compound, symmetry, theory, result
LiAgPuF6, P-31c, r2SCAN+U, energy above the hull (EAH) 88 meV per atom; density ρ 5.86 g cm⁻³
HfIn2F6, "P-3m1, No. 164", r2SCAN+rVV10, effective mass of electrons in the (001) plane 0.48 m_0; electron effective mass along the c axis 0.91 m_0
Na3Ho2ErS6, C2/m, r2SCAN shifted to the HSE06 gap, refractive index along c* at a wavelength of 589 nm 2.22; RI at 589 nm (along a) 2.36; refractive index along the b axis at 589 nm 2.36
Ga2GeS, "I-42d, No. 122", r²SCAN, electron occupation of the 4s subshell per gallium atom 1.1; centre of gravity of the occupied Ga 4s states with respect to the top of the valence band -6.40 eV; electron occupation of the 4p subshell per gallium atom 1.7; electron occupation of the 4s subshell per germanium atom 1.2; centre of gravity of the occupied Ge 4s states with respect to the top of the valence band -8.36 eV; electron occupation of the 4p subshell per germanium atom 3.0